DFT results

the reaction MoI4* → MoI3* + I* on Mo/Si-terminated tetragonal MoSi2(110) by harmonic transition-state theory on r2SCAN+rVV10//rev-vdW-DF2 (remark: the same calculation in rev-vdW-DF2 missed its lab check on barriers; the saddle has no imaginary mode on a rigid slab) => log₁₀ of the forward rate constant kf (s⁻¹) at 200 °C 6.9, log₁₀ of the forward rate constant kf (s⁻¹) at 300 °C 8.0, log₁₀ of the forward rate constant kf (s⁻¹) at 400 °C 8.7, log10 of the reverse rate constant in s⁻¹ at 300 °C, per site at unit coverages 11.9, log10 of the reactive uptake coefficient per gas-surface collision at T = 300 °C 0.0
the reaction CH3C(C)CHC(C)CH2* + O* → CH3C(C)CHC(C)CH* + OH* on Ru(0001) by harmonic transition-state theory on RPBE//rev-vdW-DF2 => 200 °C forward rate constant per site at unit coverages, log10(k/s⁻¹) -5.1, 300 °C forward rate constant per site at unit coverages, log10(k/s⁻¹) -1.9, 400 °C forward rate constant per site at unit coverages, log10(k/s⁻¹) 0.4, log10 of the reverse rate constant in s⁻¹ at 300 °C, per site at unit coverages 5.8
Co(CO)4* → Co(CO)3* + CO* on Co(0001) by harmonic transition-state theory on rev-vdW-DF2 (remark: this method missed its lab check on barriers; a ligand is bound by another atom than usual; it probably has a faster way to split; further bonds break past the saddle) => log₁₀ of the forward rate constant kf (s⁻¹) at 200 °C 10.7, log₁₀ of the forward rate constant kf (s⁻¹) at 300 °C 11.2, log₁₀ of the forward rate constant kf (s⁻¹) at 400 °C 11.5, log10 of the reverse rate constant in s⁻¹ at 300 °C, per site at unit coverages 9.1
BH2N(CH3)2* → N(CH3)2* + BH2* on Mo(110) by harmonic transition-state theory on r2SCAN+rVV10//rev-vdW-DF2 (remark: the same calculation in rev-vdW-DF2 missed its lab check on barriers) => log₁₀ of the forward rate constant kf (s⁻¹) at 200 °C 1.4, log₁₀ of the forward rate constant kf (s⁻¹) at 300 °C 3.7, log₁₀ of the forward rate constant kf (s⁻¹) at 400 °C 5.3, log10 of the reverse rate constant in s⁻¹ at 300 °C, per site at unit coverages 4.2, log10 of the reactive uptake coefficient per gas-surface collision at T = 300 °C 0.0
the reaction (CH3)2NNH2* → CH3N(CH3)NH* + H* on N-terminated ε-TaN(10-11) by harmonic transition-state theory on RPBE//rev-vdW-DF2 => log₁₀ of the forward rate constant kf (s⁻¹) at 200 °C 9.7, log₁₀ of the forward rate constant kf (s⁻¹) at 300 °C 10.2, log₁₀ of the forward rate constant kf (s⁻¹) at 400 °C 10.6, log10 of the reverse rate constant in s⁻¹ at 300 °C, per site at unit coverages -0.4, log10 of the reactive uptake coefficient per gas-surface collision at T = 300 °C -0.7
reaction Ti(N(CH3)2)2Cl2* + SiCl3* → Ti(N(CH3)2)2Cl* + SiCl4* on Si-terminated C54-TiSi2(111) by harmonic transition-state theory on r2SCAN+rVV10//rev-vdW-DF2 (remark: the same calculation in rev-vdW-DF2 missed its lab check on barriers; further bonds break past the saddle) => 200 °C forward rate constant per site at unit coverages, log10(k/s⁻¹) -4.1, 300 °C forward rate constant per site at unit coverages, log10(k/s⁻¹) -1.0, 400 °C forward rate constant per site at unit coverages, log10(k/s⁻¹) 1.2, log10 of the reverse rate constant in s⁻¹ at 300 °C, per site at unit coverages 8.1
dissociation of adsorbed SiHF into SiH* and F* on Si-terminated CoSi2(111) by harmonic transition-state theory on rev-vdW-DF2 (remark: this method missed its lab check on barriers) => log₁₀ of the forward rate constant kf (s⁻¹) at 200 °C 2.4, log₁₀ of the forward rate constant kf (s⁻¹) at 300 °C 4.2, log₁₀ of the forward rate constant kf (s⁻¹) at 400 °C 5.4, log10 of the reverse rate constant in s⁻¹ at 300 °C, per site at unit coverages 6.2
the reaction N2H4* + Cl* → NH2NH* + HCl* on Ir(111) by harmonic transition-state theory on rev-vdW-DF2 (remark: this method missed its lab check on barriers; a lower minimum lies just before the saddle) => 200 °C forward rate constant per site at unit coverages, log10(k/s⁻¹) 2.9, 300 °C forward rate constant per site at unit coverages, log10(k/s⁻¹) 4.9, 400 °C forward rate constant per site at unit coverages, log10(k/s⁻¹) 6.3
Langmuir–Hinshelwood step Al(N(CH3)2)3* + TiF4* → Al(N(CH3)2)3F* + TiF3* on the Al-terminated Al3Ti(110) slab by harmonic transition-state theory on RPBE//rev-vdW-DF2 (remark: only an estimate, as no saddle converged) => 200 °C forward rate constant per site at unit coverages, log10(k/s⁻¹) -1.2, 300 °C forward rate constant per site at unit coverages, log10(k/s⁻¹) 1.3, 400 °C forward rate constant per site at unit coverages, log10(k/s⁻¹) 3.2, log10 of the reverse rate constant in s⁻¹ at 300 °C, per site at unit coverages 9.9
the reaction HF* → F* + H* on Ni/Si-terminated NiSi(010) (axes b < a < c) by harmonic transition-state theory on rev-vdW-DF2 (remark: this method missed its lab check on barriers; the saddle is mainly another motion than the bond's breaking) => log₁₀ of the forward rate constant kf (s⁻¹) at 200 °C 11.3, log₁₀ of the forward rate constant kf (s⁻¹) at 300 °C 11.4, log₁₀ of the forward rate constant kf (s⁻¹) at 400 °C 11.4, log10 of the reverse rate constant in s⁻¹ at 300 °C, per site at unit coverages -3.2, log10 of the reactive uptake coefficient per gas-surface collision at T = 300 °C -0.8
Rh–hfac bond cleavage on Rh(111) (Rh(hfac)(CO)2* → Rh(CO)2* + hfac*), hfac: hexafluoroacetylacetonate by harmonic transition-state theory on r2SCAN+rVV10//rev-vdW-DF2 (remark: the same calculation in rev-vdW-DF2 missed its lab check on barriers; the slab's lower magnetic state isn't used) => log₁₀ of the forward rate constant kf (s⁻¹) at 200 °C 3.7, log₁₀ of the forward rate constant kf (s⁻¹) at 300 °C 5.3, log₁₀ of the forward rate constant kf (s⁻¹) at 400 °C 6.4, log10 of the reverse rate constant in s⁻¹ at 300 °C, per site at unit coverages 6.1, log10 of the reactive uptake coefficient per gas-surface collision at T = 300 °C 0.0
dissociation of CH3Cl* into CH3* and Cl* on the Si-terminated TiSi(210) surface (lattice parameters b < c < a) by harmonic transition-state theory on r2SCAN+rVV10//rev-vdW-DF2 (remark: the same calculation in rev-vdW-DF2 missed its lab check on barriers) => log₁₀ of the forward rate constant kf (s⁻¹) at 200 °C 2.9, log₁₀ of the forward rate constant kf (s⁻¹) at 300 °C 4.6, log₁₀ of the forward rate constant kf (s⁻¹) at 400 °C 5.9, log10 of the reverse rate constant in s⁻¹ at 300 °C, per site at unit coverages -5.8, log10 of the reactive uptake coefficient per gas-surface collision at T = 300 °C -4.3
AlHCl(ads) → AlCl(ads) + H(ads) on Al3Sc(111) with mixed Al/Sc termination by harmonic transition-state theory on RPBE//rev-vdW-DF2 => log₁₀ of the forward rate constant kf (s⁻¹) at 200 °C 9.8, log₁₀ of the forward rate constant kf (s⁻¹) at 300 °C 10.4, log₁₀ of the forward rate constant kf (s⁻¹) at 400 °C 10.9, log10 of the reverse rate constant in s⁻¹ at 300 °C, per site at unit coverages 8.4
surface reaction SiH2F2* → SiHF2* + H* on the Si-terminated MnP-type RhSi(011) surface (axes b < a < c) by harmonic transition-state theory on rev-vdW-DF2 (remark: this method missed its lab check on barriers; the barrier may be too low, as DFT didn't follow the whole path) => log₁₀ of the forward rate constant kf (s⁻¹) at 200 °C 13.0, log₁₀ of the forward rate constant kf (s⁻¹) at 300 °C 13.0, log₁₀ of the forward rate constant kf (s⁻¹) at 400 °C 13.0, log10 of the reverse rate constant in s⁻¹ at 300 °C, per site at unit coverages 5.5, log10 of the reactive uptake coefficient per gas-surface collision at T = 300 °C 0.0
the reaction Mo(NH2)Br3* → Mo(NH2)Br2* + Br* on Mo/N-terminated β-Mo2N(001) by harmonic transition-state theory on RPBE//rev-vdW-DF2 => log₁₀ of the forward rate constant kf (s⁻¹) at 200 °C 7.8, log₁₀ of the forward rate constant kf (s⁻¹) at 300 °C 8.7, log₁₀ of the forward rate constant kf (s⁻¹) at 400 °C 9.3, log10 of the reverse rate constant in s⁻¹ at 300 °C, per site at unit coverages 10.1
reaction Si(CH3)2(OCH(CH2N(CH3)2)(CH3))* → Si(CH3)(OCH(CH2N(CH3)2)(CH3))* + CH3* on Cu(111) by harmonic transition-state theory on optB88-vdW//rev-vdW-DF2 (remark: the same calculation in rev-vdW-DF2 missed its lab check on barriers) => log₁₀ of the forward rate constant kf (s⁻¹) at 200 °C 1.8, log₁₀ of the forward rate constant kf (s⁻¹) at 300 °C 3.9, log₁₀ of the forward rate constant kf (s⁻¹) at 400 °C 5.3, log10 of the reverse rate constant in s⁻¹ at 300 °C, per site at unit coverages 9.9
H-elimination step cyclo[CH(SiH2)CHCHCHCH]* → cyclo[CH(SiH)CHCHCHCH]* + H* on a CoSi(100) slab with Co/Si termination by harmonic transition-state theory on rev-vdW-DF2 (remark: this method missed its lab check on barriers) => log₁₀ of the forward rate constant kf (s⁻¹) at 200 °C 10.2, log₁₀ of the forward rate constant kf (s⁻¹) at 300 °C 10.8, log₁₀ of the forward rate constant kf (s⁻¹) at 400 °C 11.2
splitting of Al(CH3)2Cl* into Al(CH3)Cl* + CH3* on the mixed aluminum/nickel-terminated NiAl(110) surface by harmonic transition-state theory on optB88-vdW//rev-vdW-DF2 (remark: the same calculation in rev-vdW-DF2 missed its lab check on barriers) => log₁₀ of the forward rate constant kf (s⁻¹) at 200 °C 9.5, log₁₀ of the forward rate constant kf (s⁻¹) at 300 °C 10.0, log₁₀ of the forward rate constant kf (s⁻¹) at 400 °C 10.4, log10 of the reverse rate constant in s⁻¹ at 300 °C, per site at unit coverages 11.8, log10 of the reactive uptake coefficient per gas-surface collision at T = 300 °C 0.0
reaction TaI5* + AlCl2* → TaI4* + AlCl2I* on the Al-terminated Al3Ta(110) surface by harmonic transition-state theory on rev-vdW-DF2 (remark: this method missed its lab check on barriers; a lower minimum lies just before the saddle) => 200 °C forward rate constant per site at unit coverages, log10(k/s⁻¹) 13.0, 300 °C forward rate constant per site at unit coverages, log10(k/s⁻¹) 13.1, 400 °C forward rate constant per site at unit coverages, log10(k/s⁻¹) 13.1
the reaction SiHI* → SiH* + I* on Si-terminated IrSi(011) (axes b < a < c) by harmonic transition-state theory on RPBE//rev-vdW-DF2 => log₁₀ of the forward rate constant kf (s⁻¹) at 200 °C 8.7, log₁₀ of the forward rate constant kf (s⁻¹) at 300 °C 9.4, log₁₀ of the forward rate constant kf (s⁻¹) at 400 °C 9.9, log10 of the reverse rate constant in s⁻¹ at 300 °C, per site at unit coverages 8.4
CH3CHCHC(ads) → CH3CCHC(ads) + H(ads) on IrAl(110) with mixed Al/Ir termination by harmonic transition-state theory on r2SCAN+rVV10//rev-vdW-DF2 (remark: the same calculation in rev-vdW-DF2 missed its lab check on barriers) => log₁₀ of the forward rate constant kf (s⁻¹) at 200 °C 4.2, log₁₀ of the forward rate constant kf (s⁻¹) at 300 °C 5.8, log₁₀ of the forward rate constant kf (s⁻¹) at 400 °C 6.9, log10 of the reverse rate constant in s⁻¹ at 300 °C, per site at unit coverages 3.3